Computed values

Calculations on Sn7Ge3Pb2 (P3m1) with MACE-MPA-0 (machine-learned potential) yield an elastic constant C44 of 8.32 GPa. With PET-OMat-S (machine-learned potential), we obtain for tetragonal Li4 O4 W1 (I4/m, no. 87) an elastic constant C44 of 24.40 GPa, a Poisson's ratio (Voigt–Reuss–Hill average) of 0.314, a polycrystalline P-wave velocity of 5.061 km s⁻¹, an aggregate shear-wave velocity VS of 2.635 km s⁻¹ and a Debye temperature from elastic constants of 398.0 K. Calculations on rhombohedral S3 Sb2 (R-3m, no. 166) with SevenNet-l3i5+D3(BJ) (machine-learned potential) yield an elastic constant C44 of 32.51 GPa and a Poisson's ratio (Voigt–Reuss–Hill average) of 0.312. With PET-MAD-S 1.6+D3(BJ) (machine-learned potential), we obtain for In2SeS (R3m) an elastic constant C44 of 10.15 GPa and a Poisson's ratio (Voigt–Reuss–Hill average) of 0.275. Calculations on trigonal ordered Si0.125Ge0.875 (P3m1, no. 156) with GFN1-xTB (tight binding) yield an elastic constant C44 of 28.90 GPa. Calculations on Ti2TaMoCo8 (P3m1) with PET-OMat-S (machine-learned potential) yield an elastic constant C44 of 62.86 GPa. With MACE-MPA-0 (machine-learned potential), we obtain for hexagonal C2 Si1 Ti1 (P63mc, no. 186) an elastic constant C44 of 54.03 GPa, a Poisson's ratio (Voigt–Reuss–Hill average) of 0.309, a polycrystalline P-wave velocity of 8.697 km s⁻¹, an aggregate shear-wave velocity VS of 4.575 km s⁻¹ and a Debye temperature from elastic constants of 667.4 K. With SevenNet-l3i5 (machine-learned potential), we obtain for rhombohedral Ga3 Lu1 O6 (R3, no. 146) an elastic constant C44 of 60.88 GPa, a Poisson's ratio (Voigt–Reuss–Hill average) of 0.327, a polycrystalline P-wave velocity of 5.944 km s⁻¹, an aggregate shear-wave velocity VS of 3.014 km s⁻¹ and a Debye temperature from elastic constants of 453.5 K.